First-principles data

B3LYP-D4/C-PCM with 12 explicit outer waters predicts that aqueous [VF4(OH)(H2O)]⁻ (octahedral, doublet) has an average vanadium–fluorine bond length of 1.859 Å, an average V–O(hydroxide) bond length of 1.805 Å, an average V–Ow bond distance of 2.144 Å, a H-bond count with outer waters (solute as donor) of 3 and a hydrogen-bond number NHB (donor: outer waters, acceptor: solute) of 6. PBEsol on r2SCAN geometries gives Re on Ta's site in amorphous Ni50Ta50 (mean over sites) (remark: not checked against measurements; a learned potential made the glass; only 2 sites gave a value) a site-substitution energy against elemental bulk Re and Ta of -0.17 eV.